At the MACE-MPA-0 (machine-learned potential) level, Ga2PdLaSi [No. 107] shows a single-crystal elastic constant C44 of 45.92 GPa, a Poisson's ratio from the Hill-averaged bulk and shear moduli of 0.308, a speed of sound (longitudinal, polycrystalline) of 4.272 km/s, an aggregate shear-wave velocity VS of 2.251 km/s and a ΘD (elastic) of 277.3 K.
At the SevenNet-0 (machine-learned potential) level, Co2B [No. 12] shows a VRH shear modulus G of 101.9 GPa, a Hill-averaged Young's modulus of 270.4 GPa, a Poisson's ratio from the Hill-averaged bulk and shear moduli of 0.327, a speed of sound (longitudinal, polycrystalline) of 6.976 km/s, an aggregate shear-wave velocity VS of 3.536 km/s and a ΘD (elastic) of 572.8 K.
At the GFN1-xTB (tight binding) level, Pt3SnZrSe10 [No. 156] (external pressure of 1.5 GPa) (remark: doubtful: it relaxed to a cell whose proportions differ from the given one's by over 8%) shows a density of electronic states g(E) within roughly 0.4 eV on either side of the Fermi level of 0.541 states/eV per atom.
According to HSE06, CoMo [No. 123] (under biaxial strain of -2% in the (001) plane) has a lowest Γ-point phonon frequency excluding acoustic modes (imaginary reported as negative) of 179.6 1/cm.